Relaxed structures from a DFT study of Mn on Ga's site next to interstitial Be in GaN (P63mc)

They can include metastable forms, forms that only their symmetry keeps from distorting, and reference structures, such as a clean host or a free molecule. Many lattices were held, and may come from another functional. Learned potentials proposed many of the starting structures, and made any amorphous part.

A supercell with the defect (1 Be, 35 Ga, 1 Mn and 36 N atoms, charge +2, net moment 4 μB), relaxed in r2SCAN:
73
Lattice="-7.9599 2.7574 5.1846 7.9599 -2.7574 5.1846 4.7759 8.2721 5.1846" pbc="T T T"
N 0.017 1.768 1.942
Ga -1.584 0.88 2.609
Ga 1.619 0.872 2.595
N 6.369 -1.836 4.548
N 1.604 0.913 4.546
N -3.199 3.665 4.488
N 3.159 3.684 4.526
N -1.582 0.913 4.551
N 4.759 0.912 4.553
N -0.006 3.654 4.587
Ga 6.352 1.831 5.09
Ga 4.783 -0.934 5.188
Ga -3.175 1.822 5.17
Ga 0.009 1.801 5.215
Ga 3.173 1.85 5.187
Ga -1.604 4.587 5.183
Ga 1.587 4.594 5.205
Ga 4.76 4.604 5.159
Ga 3.215 7.368 5.221
Be 8.003 2.774 6.888
N -3.19 1.821 7.125
N 0.013 1.839 7.147
N 6.59 1.957 7.078
N 7.977 4.439 7.12
N -4.796 4.611 7.12
N -1.622 4.586 7.127
N 1.563 4.614 7.141
N 4.727 4.619 7.116
N 6.389 7.305 7.137
N -0.021 7.358 7.146
N 4.814 -0.946 7.159
N 3.179 1.885 7.155
N 3.188 7.338 7.152
Mn 4.785 0.924 7.744
Ga -1.622 6.436 7.749
Ga 1.606 0.923 7.783
Ga -1.571 0.953 7.784
Ga -3.211 3.67 7.77
Ga -0.014 3.675 7.751
Ga 3.144 3.703 7.773
Ga -4.803 6.443 7.768
Ga 1.58 6.446 7.762
Ga 4.771 6.445 7.788
Ga 7.975 6.402 7.768
Ga 0.012 9.202 7.773
Ga 7.954 0.733 7.88
Ga 6.21 3.75 7.878
Ga 9.735 3.778 7.904
N 1.59 0.913 9.729
N -0.002 3.67 9.708
N 3.192 3.677 9.728
N -1.608 6.439 9.704
N 1.593 6.439 9.721
N 4.782 6.434 9.733
N 7.974 6.414 9.715
N -3.179 9.198 9.73
N 0.002 9.202 9.727
N 6.348 3.682 9.773
N 9.569 3.687 9.786
Ga 1.608 4.583 10.276
Ga -0.009 7.378 10.274
Ga 0.004 1.831 10.355
Ga 3.167 1.835 10.35
Ga 4.754 4.617 10.399
Ga 7.958 4.599 10.393
Ga 6.381 7.345 10.365
Ga 3.191 7.352 10.362
Ga -1.591 10.11 10.37
N 4.733 4.614 12.334
N 1.471 4.683 12.305
N 3.248 7.392 12.314
N 6.398 7.363 12.313
Ga 4.824 6.454 12.969

A supercell with the defect (1 Be, 35 Ga, 1 Mn and 36 N atoms, charge +2, net moment 4 μB), relaxed in HSE06:
73
Lattice="-7.9599 2.7574 5.1846 7.9599 -2.7574 5.1846 4.7759 8.2721 5.1846" pbc="T T T"
N 0.015 1.773 1.945
Ga -1.584 0.878 2.609
Ga 1.616 0.876 2.594
N 6.368 -1.837 4.548
N 1.603 0.914 4.546
N -3.201 3.664 4.49
N 3.162 3.686 4.527
N -1.584 0.912 4.553
N 4.761 0.913 4.556
N -0.005 3.654 4.585
Ga 6.355 1.832 5.087
Ga 4.783 -0.936 5.187
Ga -3.177 1.818 5.17
Ga 0.007 1.801 5.214
Ga 3.171 1.851 5.186
Ga -1.601 4.588 5.183
Ga 1.588 4.593 5.203
Ga 4.763 4.605 5.161
Ga 3.214 7.368 5.22
Be 8.005 2.775 6.882
N -3.191 1.82 7.126
N 0.009 1.838 7.146
N 6.593 1.96 7.079
N 7.979 4.438 7.119
N -4.794 4.611 7.121
N -1.621 4.585 7.126
N 1.565 4.612 7.14
N 4.732 4.618 7.121
N 6.388 7.309 7.138
N -0.019 7.355 7.145
N 4.813 -0.954 7.16
N 3.171 1.889 7.156
N 3.19 7.338 7.152
Mn 4.777 0.918 7.744
Ga -0.012 3.674 7.749
Ga -1.618 6.435 7.748
Ga 1.601 0.924 7.783
Ga -1.572 0.951 7.783
Ga -3.209 3.669 7.77
Ga 3.147 3.704 7.773
Ga -4.793 6.44 7.769
Ga 1.583 6.444 7.759
Ga 4.772 6.445 7.788
Ga 7.973 6.41 7.769
Ga 0.01 9.198 7.772
Ga 7.959 0.738 7.878
Ga 6.217 3.752 7.877
Ga 9.732 3.775 7.904
N 1.588 0.915 9.731
N -0.001 3.669 9.707
N 3.191 3.679 9.73
N -1.607 6.439 9.704
N 1.593 6.438 9.72
N 4.782 6.435 9.735
N 7.971 6.414 9.715
N -3.179 9.199 9.731
N 0 9.2 9.728
N 6.348 3.682 9.771
N 9.569 3.687 9.785
Ga 3.164 1.838 10.35
Ga 1.606 4.584 10.272
Ga -0.008 7.376 10.27
Ga 0.001 1.831 10.356
Ga 4.755 4.618 10.398
Ga 7.958 4.599 10.392
Ga 6.379 7.348 10.366
Ga 3.191 7.351 10.364
Ga -1.592 10.111 10.369
N 4.737 4.614 12.333
N 1.471 4.685 12.305
N 3.243 7.389 12.318
N 6.396 7.364 12.315
Ga 4.822 6.454 12.969

A supercell with the defect (1 Be, 35 Ga, 1 Mn and 36 N atoms, charge +2, net moment 4 μB), relaxed in PBEsol:
73
Lattice="-7.9599 2.7574 5.1846 7.9599 -2.7574 5.1846 4.7759 8.2721 5.1846" pbc="T T T"
N 0.018 1.768 1.942
Ga -1.583 0.882 2.61
Ga 1.62 0.875 2.596
N 6.368 -1.835 4.55
N 1.606 0.914 4.549
N 4.759 0.912 4.548
N -3.203 3.663 4.473
N 3.161 3.683 4.529
N -1.582 0.913 4.552
N -0.007 3.654 4.587
Ga 6.351 1.83 5.088
Ga 4.785 -0.93 5.19
Ga -3.175 1.823 5.168
Ga 0.009 1.801 5.216
Ga 3.176 1.848 5.19
Ga -1.607 4.585 5.179
Ga 1.586 4.592 5.203
Ga 4.761 4.604 5.161
Ga 3.214 7.368 5.221
Be 8 2.773 6.867
N -3.189 1.821 7.123
N 0.016 1.837 7.148
N 6.576 1.949 7.077
N 7.974 4.444 7.12
N -4.795 4.611 7.118
N -1.621 4.586 7.123
N 1.564 4.612 7.14
N 4.727 4.62 7.117
N 6.389 7.307 7.139
N -0.02 7.36 7.145
N 4.816 -0.932 7.166
N 3.193 1.879 7.164
N 3.189 7.34 7.152
Mn 4.784 0.922 7.745
Ga -0.013 3.675 7.749
Ga -1.62 6.437 7.747
Ga 1.61 0.921 7.785
Ga -1.571 0.952 7.785
Ga -3.209 3.67 7.767
Ga 3.147 3.703 7.774
Ga -4.8 6.441 7.769
Ga 1.581 6.446 7.76
Ga 4.772 6.446 7.789
Ga 7.976 6.405 7.77
Ga 0.013 9.205 7.774
Ga 7.947 0.734 7.881
Ga 6.207 3.744 7.879
Ga 9.73 3.776 7.904
N 1.59 0.913 9.73
N -0.003 3.669 9.707
N 3.191 3.677 9.729
N -1.609 6.439 9.703
N 1.594 6.439 9.72
N 4.782 6.435 9.734
N 7.975 6.416 9.718
N -3.179 9.199 9.731
N 0.001 9.201 9.728
N 6.348 3.682 9.773
N 9.569 3.687 9.786
Ga 3.167 1.834 10.348
Ga 1.606 4.583 10.276
Ga -0.009 7.377 10.273
Ga 0.004 1.831 10.356
Ga 4.753 4.617 10.4
Ga 7.957 4.599 10.392
Ga 6.38 7.345 10.366
Ga 3.191 7.351 10.364
Ga -1.591 10.11 10.371
N 4.734 4.615 12.334
N 1.473 4.679 12.306
N 3.246 7.391 12.316
N 6.397 7.363 12.313
Ga 4.823 6.454 12.971

A supercell with the defect (1 Be, 35 Ga, 1 Mn and 36 N atoms, charge +2, net moment 4 μB), relaxed in RPBE:
73
Lattice="-7.9599 2.7574 5.1846 7.9599 -2.7574 5.1846 4.7759 8.2721 5.1846" pbc="T T T"
N 0.02 1.764 1.939
Ga -1.582 0.881 2.61
Ga 1.622 0.871 2.595
N 6.368 -1.836 4.549
N 1.606 0.914 4.548
N -3.201 3.664 4.474
N 3.159 3.683 4.527
N -1.581 0.913 4.552
N 4.757 0.911 4.55
N -0.007 3.654 4.59
Ga 6.349 1.83 5.088
Ga 4.783 -0.932 5.19
Ga -3.174 1.824 5.168
Ga 0.01 1.799 5.217
Ga 3.175 1.85 5.19
Ga -1.608 4.584 5.18
Ga 1.586 4.592 5.204
Ga 4.759 4.604 5.158
Ga 3.214 7.369 5.222
Be 8 2.772 6.868
N -3.189 1.821 7.122
N 0.017 1.838 7.149
N 6.578 1.95 7.078
N 7.974 4.441 7.121
N -4.795 4.612 7.117
N -1.623 4.586 7.125
N 1.562 4.614 7.141
N 4.725 4.621 7.114
N 6.391 7.304 7.139
N -0.022 7.361 7.147
N 4.818 -0.933 7.163
N 3.192 1.882 7.161
N 3.188 7.339 7.153
Mn 4.795 0.929 7.741
Ga -0.015 3.676 7.75
Ga -1.623 6.437 7.748
Ga 1.613 0.922 7.784
Ga -1.571 0.954 7.784
Ga -3.212 3.669 7.768
Ga 3.145 3.704 7.774
Ga -4.806 6.442 7.767
Ga 1.579 6.447 7.762
Ga 4.772 6.446 7.789
Ga 7.977 6.398 7.767
Ga 0.015 9.207 7.774
Ga 7.949 0.729 7.883
Ga 6.204 3.746 7.881
Ga 9.734 3.776 7.906
N 1.59 0.913 9.73
N -0.003 3.669 9.708
N 3.193 3.677 9.73
N -1.61 6.439 9.704
N 1.593 6.439 9.722
N 4.783 6.435 9.734
N 7.975 6.414 9.715
N -3.179 9.199 9.731
N 0.002 9.203 9.728
N 6.348 3.681 9.776
N 9.568 3.686 9.789
Ga 3.168 1.833 10.347
Ga 1.606 4.582 10.277
Ga -0.011 7.377 10.274
Ga 0.004 1.831 10.354
Ga 4.753 4.618 10.402
Ga 7.957 4.599 10.393
Ga 6.382 7.345 10.364
Ga 3.19 7.351 10.363
Ga -1.591 10.11 10.371
N 4.731 4.616 12.336
N 1.471 4.68 12.307
N 3.248 7.392 12.314
N 6.4 7.364 12.312
Ga 4.825 6.456 12.97
